Crystal; Symmetry; Method; Remark; Magnetic moment [Bohr magnetons per atom]
strontium calcium nitride SrCaN; R3m; optB86b-vdW; -; 0.00
cesium tin chloride CsSnCl3; Cmcm; r2SCAN+rVV10; -; 0.00
LiGaCl4; I-4; r2SCAN; -; 0.00
GeNbS4; P-3m1; r2SCAN; -; 0.00
zirconium niobium thallium carbide ZrNbTlC; P-6m2; r2SCAN; -; 0.00
BaCdSn; P-62m; r2SCAN; -; 0.00
KNaSeS2; Cmc21; r2SCAN+rVV10; -; 0.00
rhodium uranium oxide Rh2UO6; P-31m; r2SCAN; -; 0.00
ScTaTcIr intermetallic; Pmma; r2SCAN; -; 0.00
Na2Au3Sn intermetallic; R-3m; r2SCAN; -; 0.00
Al2GeI2; I-4m2; r2SCAN+rVV10; -; 0.00
sodium zinc tin oxide Na2ZnSnO4; P2/m; r2SCAN; -; 0.00
BPO3F2; Cc; r2SCAN; -; 0.00
orthorhombic LiInSe2; -; r2SCAN+rVV10; -; 0.00
NaMg4TlGa2; I4/mcm; r2SCAN; -; 0.00
sodium scandium fluoride Na3ScF6; Fm-3m; r2SCAN+rVV10; -; 0.00
Nb4SnSiC2; P-6m2; r2SCAN; -; 0.00
Ti2NbIn; P4/mmm; r2SCAN; the magnetic order is undecided; 0.00
Li4BaAl intermetallic; P-3m1; r2SCAN; -; 0.05
Si3N4; Pnma; r2SCAN; -; 0.00
K2TiSi4O11; I4; r2SCAN; -; 0.00
cesium rubidium yttrium fluoride CsRbYF5; C2221; r2SCAN; -; 0.00
vanadium rhodium hydride V3RhH; Pm-3m; r2SCAN+rVV10; -; 0.20
zirconium telluride Zr5Te6; Pm; r2SCAN+D4; -; 0.00